Calculated properties

* rutile tin dioxide, N dopant on an O site (N(O)), charge state -1, free-carrier scattering neglected, directionally averaged: r²SCAN + T-matrix and Boltzmann transport (remark: this method missed its lab check on dopants that give free carriers; the defect's scattering is probably a little low) lattice thermal conductivity at 300 K (1e17 defects/cm³) 47.1 W/(m K), lattice thermal conductivity at 300 K (1e18 defects/cm³) 47.1 W/(m K), lattice thermal conductivity at 300 K (1e19 defects/cm³) 46.8 W/(m K), lattice thermal conductivity at 300 K (1e20 defects/cm³) 44.6 W/(m K), lattice thermal conductivity at 300 K (1e21 defects/cm³) 33.5 W/(m K)
* 3C-silicon carbide [F-43m], Sr dopant on a Si site (Sr(Si)), defect density 1e20 cm-3, +2 charge state, 2 unpaired spins, electron-phonon scattering not included: PBEsol (partly with r²SCAN force constants) + T-matrix and Boltzmann transport (remark: the same calculation in r2SCAN missed its lab check on dopants that give free carriers; the defect's scattering is probably a little low; leaves out scattering by the defect's spin or reorientation; may not be converged in the phonon mesh; from a small supercell, whose images affect the defect strongly) lattice thermal conductivity at 300 K (with only the defect's force-constant change) 141 W/(m K)